* Ca4F10V (#12): r2SCAN+U conduction-band density-of-states effective mass 7.2 m_0, effective density of states at the conduction band edge at 300 K 4.8e+20 cm⁻³, energy offset of the next same-spin conduction band 0.55 eV, hole mass 13 m_0, hole density-of-states effective mass 7.2 m_0, hole effective density of states (Nv) at 300 K 4.9e+20 cm⁻³
* CeCs2F6 (#164): r2SCAN conduction-band density-of-states effective mass 45 m_0, effective density of states at the conduction band edge at 300 K 7.5e+21 cm⁻³, energy separation to the next conduction band 0.25 eV, hole mass 8.1 m_0, hole density-of-states effective mass 14 m_0, hole effective density of states (Nv) at 300 K 1.3e+21 cm⁻³
* Li2Ni5O10 (#12): r2SCAN+U conduction-band density-of-states effective mass 3.7 m_0, effective density of states at the conduction band edge at 300 K 1.8e+20 cm⁻³, energy offset of the next same-spin conduction band 0.12 eV, energy distance to the bottom of the conduction band of opposite spin 0.26 eV, hole mass 3.2 m_0, hole density-of-states effective mass 3.8 m_0
* C11H11FO2 (#4): r2SCAN+rVV10 conduction-band density-of-states effective mass 10 m_0, effective density of states at the conduction band edge at 300 K 8.1e+20 cm⁻³, energy separation to the next conduction band 0.23 eV, hole mass 29 m_0, hole density-of-states effective mass 21 m_0, hole effective density of states (Nv) at 300 K 2.4e+21 cm⁻³
* SrTeF6 (C2/m): r2SCAN conduction-band density-of-states effective mass 3.8 m_0, effective density of states at the conduction band edge at 300 K 1.8e+20 cm⁻³, energy separation to the next conduction band 0.33 eV, hole mass 2.1 m_0, hole density-of-states effective mass 3.4 m_0, hole effective density of states (Nv) at 300 K 1.6e+20 cm⁻³
* GeLiMnO4 (#74): r2SCAN+U conduction-band density-of-states effective mass 3.5 m_0, effective density of states at the conduction band edge at 300 K 1.7e+20 cm⁻³, energy offset of the next same-spin conduction band 1.66 eV, hole mass 2.1 m_0, hole density-of-states effective mass 3.6 m_0, hole effective density of states (Nv) at 300 K 1.7e+20 cm⁻³
* LiSiB (F-43m): r2SCAN conduction-band density-of-states effective mass 0.71 m_0, effective density of states at the conduction band edge at 300 K 1.5e+19 cm⁻³, energy separation to the next conduction band 2.30 eV, hole mass 0.29 m_0, hole density-of-states effective mass 1.2 m_0, hole effective density of states (Nv) at 300 K 3.4e+19 cm⁻³
* C13H11NO3S (P-1): r2SCAN+rVV10 conduction-band density-of-states effective mass 14 m_0, effective density of states at the conduction band edge at 300 K 1.4e+21 cm⁻³, energy separation to the next conduction band 0.06 eV, hole mass 6.5 m_0, hole density-of-states effective mass 6.1 m_0, hole effective density of states (Nv) at 300 K 3.8e+20 cm⁻³
* ZnNiPdF6 (P-31c): r2SCAN+U conduction-band density-of-states effective mass 4.9 m_0, effective density of states at the conduction band edge at 300 K 2.7e+20 cm⁻³, energy offset of the next same-spin conduction band 0.00 eV, energy distance to the bottom of the conduction band of opposite spin 1.82 eV, hole mass 3.0 m_0, hole density-of-states effective mass 3.0 m_0
* NiO12Ru2Sr6 (#12): r2SCAN+U conduction-band density-of-states effective mass 20 m_0, effective density of states at the conduction band edge at 300 K 2.2e+21 cm⁻³, energy offset of the next same-spin conduction band 0.00 eV, hole mass 7.1 m_0, hole density-of-states effective mass 6.0 m_0, hole effective density of states (Nv) at 300 K 3.7e+20 cm⁻³
* CrO8P2 (#15): r2SCAN conduction-band density-of-states effective mass 2.7 m_0, effective density of states at the conduction band edge at 300 K 1.1e+20 cm⁻³, energy offset of the next same-spin conduction band 0.00 eV, energy distance to the bottom of the conduction band of opposite spin 1.86 eV, hole mass 1.9 m_0, hole density-of-states effective mass 4.1 m_0
* BiInTa2O8 (P-1): r2SCAN conduction-band density-of-states effective mass 5.8 m_0, effective density of states at the conduction band edge at 300 K 3.5e+20 cm⁻³, energy separation to the next conduction band 0.05 eV, hole mass 6.1 m_0, hole density-of-states effective mass 10 m_0, hole effective density of states (Nv) at 300 K 7.9e+20 cm⁻³
* C18H20N4O4 (#1): r2SCAN+rVV10 conduction-band density-of-states effective mass 8.8 m_0, effective density of states at the conduction band edge at 300 K 6.5e+20 cm⁻³, energy separation to the next conduction band 0.88 eV, hole mass 15 m_0, hole density-of-states effective mass 10 m_0, hole effective density of states (Nv) at 300 K 8e+20 cm⁻³
* Ca3Ti2Si3O12 (Ia-3d): r2SCAN+U conduction-band density-of-states effective mass 17 m_0, effective density of states at the conduction band edge at 300 K 1.8e+21 cm⁻³, energy offset of the next same-spin conduction band 0.00 eV, hole mass 26 m_0, hole density-of-states effective mass 10 m_0, hole effective density of states (Nv) at 300 K 8.3e+20 cm⁻³
* AuCsF6K (#8): r2SCAN conduction-band density-of-states effective mass 12 m_0, effective density of states at the conduction band edge at 300 K 1e+21 cm⁻³, energy offset of the next same-spin conduction band 0.07 eV, hole density-of-states effective mass 25 m_0, hole effective density of states (Nv) at 300 K 3.1e+21 cm⁻³, separation of the two highest valence bands in the VBM spin channel 1.26 eV
* AgC2HgO6 (#15): r2SCAN conduction-band density-of-states effective mass 7.9 m_0, effective density of states at the conduction band edge at 300 K 5.6e+20 cm⁻³, energy offset of the next same-spin conduction band 0.00 eV, hole mass 3.4 m_0, hole density-of-states effective mass 6.0 m_0, hole effective density of states (Nv) at 300 K 3.7e+20 cm⁻³
* Cr3FrS5 (#12): r2SCAN conduction-band density-of-states effective mass 2.6 m_0, effective density of states at the conduction band edge at 300 K 1.1e+20 cm⁻³, energy offset of the next same-spin conduction band 0.10 eV, energy distance to the bottom of the conduction band of opposite spin 0.07 eV, hole mass 2.7 m_0, hole density-of-states effective mass 2.8 m_0
* BrF2Fr (#166): r2SCAN conduction-band density-of-states effective mass 1.2 m_0, effective density of states at the conduction band edge at 300 K 3.2e+19 cm⁻³, energy separation to the next conduction band 2.62 eV, hole mass 8.7 m_0, hole density-of-states effective mass 12 m_0, hole effective density of states (Nv) at 300 K 9.8e+20 cm⁻³
* BrK5O2 (#63): r2SCAN+rVV10 conduction-band density-of-states effective mass 0.46 m_0, effective density of states at the conduction band edge at 300 K 7.7e+18 cm⁻³, energy separation to the next conduction band 0.64 eV, hole mass 14 m_0, hole density-of-states effective mass 18 m_0, hole effective density of states (Nv) at 300 K 1.9e+21 cm⁻³
* orthorhombic-I O2Zr: r2SCAN conduction-band density-of-states effective mass 4.3 m_0, effective density of states at the conduction band edge at 300 K 2.2e+20 cm⁻³, energy separation to the next conduction band 0.00 eV, hole mass 2.9 m_0, hole density-of-states effective mass 5.3 m_0, hole effective density of states (Nv) at 300 K 3.1e+20 cm⁻³
* AuF6Rh (#148): r2SCAN conduction-band density-of-states effective mass 7.3 m_0, effective density of states at the conduction band edge at 300 K 5e+20 cm⁻³, energy offset of the next same-spin conduction band 0.00 eV, energy distance to the bottom of the conduction band of opposite spin 1.71 eV, hole mass 2.7 m_0, hole density-of-states effective mass 9.1 m_0
* Na3Li3Sc2F12 (Ia-3d): r2SCAN conduction-band density-of-states effective mass 13 m_0, effective density of states at the conduction band edge at 300 K 1.2e+21 cm⁻³, energy separation to the next conduction band 0.00 eV, hole mass 11 m_0, hole density-of-states effective mass 10 m_0, hole effective density of states (Nv) at 300 K 8.4e+20 cm⁻³
* AuCl6Cs2I (#139): r2SCAN+rVV10 conduction-band density-of-states effective mass 1.3 m_0, effective density of states at the conduction band edge at 300 K 3.5e+19 cm⁻³, energy separation to the next conduction band 0.00 eV, hole mass 0.12 m_0, hole density-of-states effective mass 0.27 m_0, hole effective density of states (Nv) at 300 K 3.4e+18 cm⁻³
* Sc3Cu3Sb4 (I-43d): r2SCAN conduction-band density-of-states effective mass 0.56 m_0, effective density of states at the conduction band edge at 300 K 1.1e+19 cm⁻³, energy separation to the next conduction band 0.00 eV, hole mass 1.1 m_0, hole density-of-states effective mass 4.9 m_0, hole effective density of states (Nv) at 300 K 2.7e+20 cm⁻³